{"compound": "Al5P3BiSb", "space_group": "R3m, rhombohedral", "method": "SOGGA", "volume [Å³ per atom]": 24}
{"compound": "CdZn4O5", "space_group": "R3m, rhombohedral", "system": "+3% biaxial strain in the (0001) plane", "method": "HSE", "calculated smallest direct gap [eV]": 1.781, "energy relative to the unstrained cell [meV/atom]": 14.90, "mean in-plane stress, positive in tension [GPa]": 6.072}
{"compound": "Sn3Pb3S2Se4", "space_group": "C2, monoclinic", "method": "r²SCAN", "volume [Å³ per atom]": 28}
{"compound": "CdZn3STe3", "space_group": "R3m, rhombohedral", "method": "r²SCAN", "lowest optical phonon at the zone centre (negative if imaginary) [cm⁻¹]": 49.86, "mean electronic relative permittivity": 7.311, "long-wavelength refractive index (mean over directions)": 2.704}
{"compound": "HfPt2Se5Te", "space_group": "Cm", "method": "optB86b-vdW", "calculated band gap [eV]": 0.4}
{"compound": "MgTa2O6", "space_group": "C2/m, monoclinic", "method": "SevenNet-l3i5 (machine-learned potential)", "formation energy [eV per atom]": -2.8}
{"compound": "Ga4P3Bi", "space_group": "P-43m", "method": "GGA-PBEsol", "volume [Å³ per atom]": 23}
{"compound": "La2NiAg", "space_group": "P4/mmm", "method": "PBEsol+SOC", "density of states within about 0.2 eV of the Fermi level [states/eV per atom]": 1.120}